Computed values

We ran ωB97M-V//r2SCAN+rVV10 on the reaction O-H* + Ga(acac)3 → O-Ga(acac)2* + Hacac (first ligand exchange) on hydroxyl-covered β-Ga2O3(010) surface bearing 5.8 terminal and 5.8 bridging OH groups nm⁻² (A = 1.37 nm² per surface cell) (remark: not checked against measurements) and found that its reaction energy after desorption of the gaseous product, relative to the separated reactants is -0.05 eV, its energy change from the separated reactants to the separated products, at the energetically preferred site found is -0.95 eV, its E(adsorbed products) − E(separated reactants), before desorption is -1.13 eV and its energy required to desorb the gaseous product is 1.09 eV.
We ran RPBE//rev-vdW-DF2 on Ni(cyclo[CCHCHCHCH])* dissociation on Al-terminated Ni2Al3(10-11) (forming Ni* + cyclo[CCHCHCHCH]*) (remark: this method puts whole depositions too far uphill) and found that its energy of reaction with all species adsorbed separately is 0.53 eV.
We ran optB88-vdW//rev-vdW-DF2 on the reaction Ni(dmap)* → Ni* + dmap* on Al-terminated NiAl(100) (dmap: 1-dimethylamino-2-propoxide) (remark: this method puts whole depositions too far uphill) and found that its energy of reaction with all species adsorbed separately is 0.14 eV.
When the reaction AlH(CH3)2* → Al(CH3)2* + H* on Al-terminated γ-TiAl(110) precovered with 17.5 F per nm² (1.37 nm² cell) is calculated with rev-vdW-DF2 (remark: this method puts whole depositions too far uphill; the surface itself rearranges; an adsorbed state may be short-lived; it may split as it lands; the layer has a lower arrangement that the search missed; the search may have missed a lower arrangement of the layer; may include a further rebuilding of the surface), the energy of reaction with all species adsorbed separately is -0.83 eV.
When the reaction AlHI2* → AlHI* + I* on Al-terminated D023-ZrAl3(110) is calculated with r2SCAN+rVV10//rev-vdW-DF2 (remark: this method puts whole depositions too far uphill), the energy of reaction with all species adsorbed separately is 0.15 eV.
We ran r2SCAN+rVV10//rev-vdW-DF2 on CCHCHC(ads) → CHCHC(ads) + C(ads) on Pt(111) (remark: not checked against measurements) and found that its energy of reaction with all species adsorbed separately is 0.31 eV.
We ran r2SCAN on r2SCAN+rVV10 geometries on the reaction Si-O + H2 → Si-H + H-O of one molecule with one Si-O bond in glassy Hf2Si2O5N2 (search over bonds of this kind, lowest result) (remark: the same calculation in r2SCAN+rVV10 missed its lab check on reaction energies; a learned potential made the glass; the search is unsure in glasses with a metal) and found that its ΔE_rxn (vs. free molecule + empty glass, negative = favourable) is 0.19 eV.
When the dissociation of adsorbed CH3CCH2 into adsorbed CH3CCH and H on Si/Ti-terminated C54 TiSi2(131) (a < b < c setting) is calculated with RPBE//rev-vdW-DF2 (remark: not checked against measurements), the energy of reaction with all species adsorbed separately is -0.28 eV.
We ran HSE06-D3(BJ)//r2SCAN+rVV10 on the ligand transfer F* + AlCl(CH3)2 → Cl* + AlF(CH3)2, which hands Cl to a top Sc atom (originally bonded to 5 F; already with 2 Cl in place of as many F) on ScF3(100) at its fivefold site (1.62 nm² cell) (remark: not checked against measurements; other bonds change too) and found that its ΔEr from isolated reactants to desorbed products is -0.32 eV, its energy of the adsorbed products relative to the separated reactants, before desorption is -1.56 eV and its E_des(product) is 1.24 eV.
We ran optB88-vdW//rev-vdW-DF2 on the bond scission step CoCl2* → CoCl* + Cl* on the Al/Co-terminated (110) facet of CoAl decorated with Al adatoms at 14.3 nm⁻² (in-plane cell area 0.91 nm²) (remark: this method puts whole depositions too far uphill; an adsorbed state may be short-lived; it may split as it lands; the surface itself rearranges) and found that its energy of reaction with all species adsorbed separately is -0.15 eV.
When the dissociation of adsorbed CH3CH2OH into adsorbed CH3CH2O and H on Ir(111) with 1.9 preadsorbed Cp ligands per nm² (in-plane cell area 1.61 nm²) is calculated with optB88-vdW//rev-vdW-DF2 (remark: not checked against measurements; the layer has a lower arrangement that the search missed), the energy of reaction with all species adsorbed separately is 0.05 eV.
When the reaction CH3CH(CH2)NC(CH2)NCH(CH3)CH3* → CH3CH(CH3)NC(CH2)NCH(CH2)CH2* + H* on Ni/Si-terminated NiSi(010) (axes b < a < c) is calculated with optB88-vdW//rev-vdW-DF2 (remark: not checked against measurements; the surface itself rearranges), the energy of reaction with all species adsorbed separately is 0.37 eV.
We ran r2SCAN+rVV10//rev-vdW-DF2 on SiF2I(ads) → SiFI(ads) + F(ads) on HfSi(210) (Si termination, b < c < a setting) (remark: not checked against measurements) and found that its energy of reaction with all species adsorbed separately is 0.09 eV.
We ran HSE06-D3(BJ)//r2SCAN+rVV10 on the etch step (*C)3CH + H2O(g) + H2O(g) → (*C)3C(OH) + H2(g) + H2O(g) (H2O replacing H, with a second H2O as the proton's relay) on H-terminated diamond(111), one H per top-layer C atom (simulation cell of 0.88 nm²) (remark: not checked against measurements) and found that its relative energy of the separated products (separated reactants = 0) is 0.97 eV.
We ran r2SCAN+rVV10//rev-vdW-DF2 on Si(CH3)(CHCH2)* → SiCHCH2* + CH3* on the Al/Cu-terminated θ-CuAl2(101) surface (remark: not checked against measurements; the surface itself rearranges) and found that its energy of reaction with all species adsorbed separately is 0.03 eV.
When H2O* → OH* + H* on Rh(211) at a MeCp precoverage of 1.7 nm⁻² (in-plane cell area 1.78 nm²) is calculated with optB88-vdW//rev-vdW-DF2 (remark: not checked against measurements; the layer rearranges into a lower form than its reference; the layer has a lower arrangement that the search missed), the energy of reaction with all species adsorbed separately is -0.69 eV.